First-principles data

formula & symmetry & case & theory & result \\
\hline
tetragonal CuAu$_2$In & P4/mmm, #123 & - & vdW-DF-C09 & lowest q = 0 optical phonon frequency ν$_{opt}$ (minus sign if imaginary) 63.48 cm-1 \\
Al5AsSb4 & Cm & - & PET-MAD-S 1.6+D3(BJ) (machine-learned potential) & lowest q = 0 optical phonon frequency ν$_{opt}$ (minus sign if imaginary) 57.79 cm-1 \\
trigonal strontium aluminosilicate & P$\bar{3}$, #147 & on the lattice of BaAl2Si2O8 & MACE-MPA-0 (machine-learned potential) & lowest q = 0 optical phonon frequency ν$_{opt}$ (minus sign if imaginary) 64.54 cm-1 \\
orthorhombic Ba$_4$BiAsO$_8$ & Cmmm, #65 & -0.75% uniaxial strain along [100] & HSE & lowest q = 0 optical phonon frequency ν$_{opt}$ (minus sign if imaginary) -40.99 cm-1 \\
tetragonal La$_2$PdZnAs$_2$O$_2$ & P$\bar{4}$m2, #115 & -0.8% uniaxial strain along [100] & GGA-PBEsol & lowest q = 0 optical phonon frequency ν$_{opt}$ (minus sign if imaginary) 63.28 cm-1 \\
orthorhombic Sr$_2$Ag & Pnnm, #58 & at 4 GPa & PET-OMat-S (machine-learned potential) & lowest q = 0 optical phonon frequency ν$_{opt}$ (minus sign if imaginary) 29.00 cm-1 \\
orthorhombic ordered HgS$_{0.25}$Se$_{0.5}$Te$_{0.25}$ & Cmmm, #65 & - & SevenNet-l3i5 (machine-learned potential) & lowest q = 0 optical phonon frequency ν$_{opt}$ (minus sign if imaginary) -90.25 cm-1 \\
rhombohedral MgZn$_2$WO$_6$ & R3, #146 & - & PET-OMat-S (machine-learned potential) & lowest q = 0 optical phonon frequency ν$_{opt}$ (minus sign if imaginary) 52.39 cm-1 \\
cubic Li$_3$Ga & Fm$\bar{3}$m, #225 & -3.6% biaxial strain in the (110) plane & GGA-PBEsol & lowest q = 0 optical phonon frequency ν$_{opt}$ (minus sign if imaginary) 211.4 cm-1 \\
SnSi4C5 & I-4 & - & GFN1-xTB (tight binding) & lowest q = 0 optical phonon frequency ν$_{opt}$ (minus sign if imaginary) 185.4 cm-1 \\
Mg4GaNbO8 & F-43m & - & r²SCAN & lowest q = 0 optical phonon frequency ν$_{opt}$ (minus sign if imaginary) 157.9 cm-1; lattice thermal conductivity (κ$_{xx}$ + κ$_{yy}$ + κ$_{zz}$)/3 at 300 K 16.26 W m⁻¹ K⁻¹; average lattice thermal conductivity of the isotopically pure crystal at 300 K 16.43 W m⁻¹ K⁻¹ \\
tetragonal Mg$_6$LaZr & P4/mmm, #123 & - & GGA-PBEsol & lowest q = 0 optical phonon frequency ν$_{opt}$ (minus sign if imaginary) 49.37 cm-1; phonon-limited in-plane resistivity ρ$_{ab}$ at 300 K 37.07 μΩ·cm; e-ph resistivity at 300 K (I ∥ c) 33.78 μΩ·cm; electron-phonon coupling constant λ 0.390; electronic mean free path ℓ at 300 K 5.386 nm \\
Cd3HgZn2Te6 & P3m1 & at 1.5 GPa & Stillinger-Weber (force field) & lowest q = 0 optical phonon frequency ν$_{opt}$ (minus sign if imaginary) 23.66 cm-1 \\
cubic Sc$_3$GeO & Pm$\bar{3}$m, #221 & - & GGA-PBEsol & lowest q = 0 optical phonon frequency ν$_{opt}$ (minus sign if imaginary) 134.7 cm-1 \\
hexagonal LuTaN$_2$ & P6$_3$/mmc, #194 & - & MACE-MPA-0 (machine-learned potential) & lowest q = 0 optical phonon frequency ν$_{opt}$ (minus sign if imaginary) 93.19 cm-1 \\
tetragonal AgCuIn$_2$Te$_4$ & I$\bar{4}$, #82 & at 1 GPa & HSE & lowest q = 0 optical phonon frequency ν$_{opt}$ (minus sign if imaginary) 39.64 cm-1 \\
tetragonal RuPtAl$_2$ & P4/mmm, #123 & - & HSEsol & lowest q = 0 optical phonon frequency ν$_{opt}$ (minus sign if imaginary) 148.1 cm-1 \\
rhombohedral Sr$_2$AuO$_2$Cl & R$\bar{3}$m, #166 & - & PET-OMAD-S (machine-learned potential) & lowest q = 0 optical phonon frequency ν$_{opt}$ (minus sign if imaginary) 52.22 cm-1; lattice thermal conductivity (κ$_{xx}$ + κ$_{yy}$ + κ$_{zz}$)/3 at 300 K 2.778 W m⁻¹ K⁻¹; lattice thermal conductivity κ$_⊥$ (normal to c) at 300 K 3.122 W m⁻¹ K⁻¹; c-axis lattice thermal conductivity at 300 K 2.090 W m⁻¹ K⁻¹; average lattice thermal conductivity of the isotopically pure crystal at 300 K 2.799 W m⁻¹ K⁻¹ \\
LT-TiPtGe & - & - & SOGGA11 & lowest q = 0 optical phonon frequency ν$_{opt}$ (minus sign if imaginary) 197.1 cm-1 \\
tetragonal Li$_5$InF$_8$ & I$\bar{4}$m2, #119 & - & GGA-PBEsol & lowest q = 0 optical phonon frequency ν$_{opt}$ (minus sign if imaginary) 69.75 cm-1 \\
orthorhombic Sc$_6$GaN$_7$ & Immm, #71 & - & MACE-MPA-0 (machine-learned potential) & lowest q = 0 optical phonon frequency ν$_{opt}$ (minus sign if imaginary) -57.61 cm-1 \\
orthorhombic TiTa$_3$Si$_2$ & Fmm2, #42 & - & r²SCAN & lowest q = 0 optical phonon frequency ν$_{opt}$ (minus sign if imaginary) 115.5 cm-1 \\
Ca2ZnAl3 & R-3m & - & MACE-MPA-0 (machine-learned potential) & lowest q = 0 optical phonon frequency ν$_{opt}$ (minus sign if imaginary) 115.8 cm-1 \\
tetragonal ZnZr$_2$Sn & I4/mmm, #139 & - & MACE-MPA-0 (machine-learned potential) & lowest q = 0 optical phonon frequency ν$_{opt}$ (minus sign if imaginary) 113.9 cm-1 \\
tetragonal Na$_2$MgH$_4$ & I4/mmm, #139 & - & WC & lowest q = 0 optical phonon frequency ν$_{opt}$ (minus sign if imaginary) 103.1 cm-1 \\
rhombohedral Sc$_2$ZnO$_4$ & R3m, #160 & - & r²SCAN+D3(BJ) & lowest q = 0 optical phonon frequency ν$_{opt}$ (minus sign if imaginary) 96.60 cm-1; ε$_∞$ (isotropic average) 4.145; zero-frequency electronic refractive index (directional average) 2.036; birefringence (n$_e$ − n$_o$) -0.050 \\
tetragonal ordered TlCd$_{0.5}$Zn$_{0.5}$F$_3$ & P4/mmm, #123 & at 2 GPa & r²SCAN & lowest q = 0 optical phonon frequency ν$_{opt}$ (minus sign if imaginary) 34.81 cm-1; ε$_∞$ (isotropic average) 3.183; zero-frequency electronic refractive index (directional average) 1.784; birefringence (n$_e$ − n$_o$) 0.004 \\
monoclinic In$_5$GaAsPSb$_4$ & Cm, #8 & - & GGA-PBEsol & lowest q = 0 optical phonon frequency ν$_{opt}$ (minus sign if imaginary) 30.45 cm-1 \\
monoclinic Ta$_5$W & C2/m, #12 & - & HSE & lowest q = 0 optical phonon frequency ν$_{opt}$ (minus sign if imaginary) 102.6 cm-1 \\
Cs4Cd2SnSi & Amm2 & - & LC-ωPBE+SOC & lowest q = 0 optical phonon frequency ν$_{opt}$ (minus sign if imaginary) 32.99 cm-1 \\
tetragonal Ba$_3$TiSe$_5$ & I4/mcm, #140 & - & GGA-PBEsol & lowest q = 0 optical phonon frequency ν$_{opt}$ (minus sign if imaginary) 41.52 cm-1 \\
tetragonal ordered CuAl$_{0.5}$Ga$_{0.5}$S$_2$ & I$\bar{4}$, #82 & - & DFT-LDA & lowest q = 0 optical phonon frequency ν$_{opt}$ (minus sign if imaginary) 87.41 cm-1 \\